{"compound": "NaGaSeTe", "space_group": "#186", "method": "r2SCAN+D3(BJ)", "formation energy from the elements [eV per atom]": -0.21}
{"compound": "Ta3TiP4", "space_group": "#221", "method": "PET-OMat-S (machine-learned potential)", "formation energy from the elements [eV per atom]": -0.60}
{"compound": "Hf2GeSiO8", "space_group": "#119", "method": "MACE-MPA-0 (machine-learned potential)", "formation energy from the elements [eV per atom]": -3.06}
{"compound": "SnPb3S4", "space_group": "#221", "method": "LDA", "formation energy from the elements [eV per atom]": -0.57}
{"compound": "BaTaO3", "space_group": "#221", "method": "PBE", "formation energy from the elements [eV per atom]": -2.90}
{"compound": "Ba3ZrPb2O9", "space_group": "#164", "method": "PBE", "remark": "doubtful: it includes the strain energy of another functional's geometry", "formation energy from the elements [eV per atom]": -2.21}
{"compound": "LiCuO2", "space_group": "#156", "method": "MACE-MPA-0 (machine-learned potential)", "formation energy from the elements [eV per atom]": -1.11}
{"compound": "rh-indium oxide", "method": "r2SCAN+D4", "remark": "doubtful: it includes the strain energy of another functional's geometry", "formation energy from the elements [eV per atom]": -1.91, "experiment": "formation enthalpy = -925.92 kJ/mol, or -1.9193 eV/atom (α, 298 K)"}